DFT results

Within PBEsol, LaLuP$_{2}$ in R-3m is found to have a formation energy per atom of -1.6 eV/atom.
Within PBEsol+D3(BJ), BaMgAsF in P4/nmm (remark: doubtful: it includes the strain energy of another functional's geometry) is found to have a formation energy per atom of -2.1 eV/atom.
Mn$_{3}$CP in Cmcm was studied in SevenNet-l3i5 (machine-learned potential) (remark: doubtful: it relaxed to a cell whose proportions differ from the given one's by over 8%), where its formation energy per atom equals -0.3 eV/atom.
Within optPBE-vdW, Ni2V2Si3Ge in P4mm is found to have a formation energy per atom of -0.1 eV/atom.
Within SOGGA, Fe$_{7}$InN$_{2}$ in P4/mmm is found to have a formation energy per atom of -0.2 eV/atom.
MgGaAlSe3Te in P1 was studied in HSE06, where its formation energy per atom equals -0.9 eV/atom.
Within MS-PBEl, Cd2Al2O4Se in P-3m1 (remark: doubtful: it includes the strain energy of another functional's geometry) is found to have a formation energy per atom of -1.7 eV/atom.
Within vdW-DF, Sr2VNbO6 in C2/m (spins ferromagnetic) (remark: doubtful) is found to have a formation energy per atom of -3.1 eV/atom.
Within MACE-MPA-0 (machine-learned potential), RuNi$_{3}$Cu$_{4}$ in Cmm2 is found to have a formation energy per atom of 0.1 eV/atom.
Al$_{3}$B$_{5}$N$_{6}$Sb$_{2}$ in Pm was studied in r²SCAN+rVV10, where its formation energy per atom equals -0.3 eV/atom.
Ag2BiI6In in R3, No. 146 was studied in r2SCAN, where its formation energy per atom equals -0.6 eV/atom.
Mn$_{2}$CuSi in F-43m was studied in HSE06 (remark: doubtful: it includes the strain energy of another functional's geometry), where its formation energy per atom equals 0.2 eV/atom.